Computed values

fluorine incorporated in place of oxygen in a low-density amorphous InGaZnO4 network (mass density 4.75 g/cm³), charge -1, as a fluoride ion, with two electrons trapped near it, with F bonded to Ga at 1.84 Å, Zn at 2.17 Å; r2SCAN (remark: a learned potential made the glass; in a larger cell the conduction band may take its electrons); wavenumber of the highest harmonic normal mode of the defect in a frozen host 470 cm^-1; atoms-in-molecules (AIM) charge on that fluorine atom -0.79 e